First-principles data

S₃SeTiW [P3m1, No. 156], under an applied pressure of 1.5 GPa by r2SCAN+rVV10 -> D(E) averaged from about 0.2 eV below to about 0.2 eV above EF 0.260 states/eV per atom
MoNiTiW [F-43m, No. 216] by PBE -> D(E) averaged from about 0.2 eV below to about 0.2 eV above EF 1.281 states/eV per atom, ⟨vF⟩ 2.584 10⁵ m/s
AgPd₂Sn [F-43m, No. 216], lattice parameters set to AgCu₂Sn values by PBE -> D(E) averaged from about 0.2 eV below to about 0.2 eV above EF 0.385 states/eV per atom, ⟨vF⟩ 9.438 10⁵ m/s
CuInSn [I4mm] by PBE -> D(E) averaged from about 0.2 eV below to about 0.2 eV above EF 0.458 states/eV per atom, ⟨vF⟩ 9.995 10⁵ m/s
FeB-type hafnium monosilicide, under biaxial strain of +0.5% in the (001) plane by AM05 -> D(E) averaged from about 0.2 eV below to about 0.2 eV above EF 0.221 states/eV per atom
palladium (Pd), ε_biax = +2% in the (001) plane, all other strains zero by revPBE+SOC -> D(E) averaged from about 0.2 eV below to about 0.2 eV above EF 2.129 states/eV per atom, ⟨vF⟩ 2.775 10⁵ m/s
C₂Hf₅N₃ [R-3m, No. 166], under biaxial strain of -2.4% in the (0001) plane by optB88-vdW -> D(E) averaged from about 0.2 eV below to about 0.2 eV above EF 0.235 states/eV per atom
Hg₂K [Imma, No. 74], uniaxial [100] strain of -2.4% by PBEsol -> D(E) averaged from about 0.2 eV below to about 0.2 eV above EF 0.498 states/eV per atom
Ge₃Pb₃Si₄ [Imm2, No. 44] by PBE -> D(E) averaged from about 0.2 eV below to about 0.2 eV above EF 0.217 states/eV per atom
tungsten dioxide (WO₂) [Fm-3m, No. 225] by rev-vdW-DF2 -> D(E) averaged from about 0.2 eV below to about 0.2 eV above EF 1.506 states/eV per atom, ⟨vF⟩ 2.040 10⁵ m/s, shear modulus (VRH average) 57.71 GPa, Young's modulus E in the Hill approximation 163.0 GPa, relative energy vs. the P63/mmc polymorph 469.6 meV per atom
hafnium diselenide (HfSe₂) [Fm-3m, No. 225] by r2SCAN -> D(E) averaged from about 0.2 eV below to about 0.2 eV above EF 0.234 states/eV per atom, ⟨vF⟩ 4.533 10⁵ m/s
MnPtNi6 [Pmm2], on the lattice of MnCoNi6 by PBEsol -> D(E) averaged from about 0.2 eV below to about 0.2 eV above EF 1.401 states/eV per atom, near-EF spin polarization -38.72 %, maximum site-projected spin moment 3.078 Bohr magnetons
CoHfRuSi₂ [Cmme, No. 67] by PBEsol -> D(E) averaged from about 0.2 eV below to about 0.2 eV above EF 0.632 states/eV per atom
YOs2Si2 [I4/mmm] by LDA -> D(E) averaged from about 0.2 eV below to about 0.2 eV above EF 0.585 states/eV per atom
perovskite-type CMn₄ [Pm-3m, No. 221], under biaxial strain of -2% in the (111) plane by optB86b-vdW (remark: doubtful) -> D(E) averaged from about 0.2 eV below to about 0.2 eV above EF 0.822 states/eV per atom, near-EF spin polarization 48.03 %, maximum site-projected spin moment 3.048 Bohr magnetons, E_strain 11.68 meV per atom, ⟨σ∥⟩ (tension positive) -9.019 GPa
LiS₄Ta₂, nanosheet by revPBE -> D(E) averaged from about 0.2 eV below to about 0.2 eV above EF 0.349 states/eV per atom
O₆RuSr₂Ti [I4/m, No. 87], under biaxial strain of -1% in the (110) plane by PBEsol -> D(E) averaged from about 0.2 eV below to about 0.2 eV above EF 0.562 states/eV per atom
PdSi₂Zr [Pmn2₁, No. 31], uniaxial [001] strain of +2% by PBEsol -> D(E) averaged from about 0.2 eV below to about 0.2 eV above EF 0.286 states/eV per atom, E_strain 3.715 meV per atom, uniaxial stress (tension positive) 3.719 GPa
Nb2AlC MAX phase [P63/mmc], at 3 GPa by PBEsol -> D(E) averaged from about 0.2 eV below to about 0.2 eV above EF 0.395 states/eV per atom
platinum silicide (PtSi) [P6₃/mmc, No. 194], under an applied pressure of 12 GPa by r2SCAN -> D(E) averaged from about 0.2 eV below to about 0.2 eV above EF 0.298 states/eV per atom, ⟨vF⟩ 10.12 10⁵ m/s, H − H(Pnma) 152.7 meV per atom
S₄VW [P-6m2, No. 187] by PBEsol -> D(E) averaged from about 0.2 eV below to about 0.2 eV above EF 0.347 states/eV per atom, near-EF spin polarization -30.86 %, maximum site-projected spin moment 0.738 Bohr magnetons
CGePbSn [R3m, No. 160] by r2SCAN -> D(E) averaged from about 0.2 eV below to about 0.2 eV above EF 0.411 states/eV per atom
Ir₃ReRu₄ [P3m1, No. 156], under biaxial strain of -3% in the (11-20) plane by PBE -> D(E) averaged from about 0.2 eV below to about 0.2 eV above EF 0.711 states/eV per atom
CHf₂N₃Nb₂ [Pm, No. 6], ε_biax = +1.5% in the (001) plane, all other strains zero by LDA -> D(E) averaged from about 0.2 eV below to about 0.2 eV above EF 0.281 states/eV per atom
γ-molybdenum monocarbide [P-6m2, No. 187] by RPBE -> D(E) averaged from about 0.2 eV below to about 0.2 eV above EF 0.211 states/eV per atom, ⟨vF⟩ 5.650 10⁵ m/s, direction-averaged Drude plasma frequency 4.274 eV, intraband plasma frequency ωp (E ∥ ab) 4.429 eV, unscreened plasma frequency along c 3.946 eV, product of resistivity and electron mean free path, averaged over directions 16.18 10⁻¹⁶ Ω m²
CaO₆Ru₂Zr [R32, No. 155], under an applied pressure of 10 GPa by PBEsol -> D(E) averaged from about 0.2 eV below to about 0.2 eV above EF 0.577 states/eV per atom, near-EF spin polarization -30.42 %, maximum site-projected spin moment 0.476 Bohr magnetons
C₂NbSi [P3m1, No. 156] by PBEsol -> D(E) averaged from about 0.2 eV below to about 0.2 eV above EF 0.245 states/eV per atom
CGeSn₂ [P6₃mc, No. 186], under biaxial strain of +1% in the (0001) plane by r2SCAN -> D(E) averaged from about 0.2 eV below to about 0.2 eV above EF 0.157 states/eV per atom
AlMo₆Ti [Pm-3, No. 200], uniaxial [111] strain of +3% by LAK -> D(E) averaged from about 0.2 eV below to about 0.2 eV above EF 0.689 states/eV per atom
CuInLa₂ [P4/mmm, No. 123], lattice parameters set to La₂CuAl values by PBEsol -> D(E) averaged from about 0.2 eV below to about 0.2 eV above EF 1.116 states/eV per atom, ⟨vF⟩ 2.686 10⁵ m/s
copper gallium oxide (CuGaO₂) [P3m1, No. 156], under an applied pressure of 6 GPa by r2SCAN+D4 (remark: doubtful: the average over energy may be far from the value at the Fermi level itself, and can even change the other way) -> D(E) averaged from about 0.2 eV below to about 0.2 eV above EF 0.377 states/eV per atom
CoNiSi₄ [P4/mmm, No. 123], under biaxial strain of +0.5% in the (001) plane by PBE -> D(E) averaged from about 0.2 eV below to about 0.2 eV above EF 0.201 states/eV per atom, E_strain 0.302 meV per atom, ⟨σ∥⟩ (tension positive) 0.960 GPa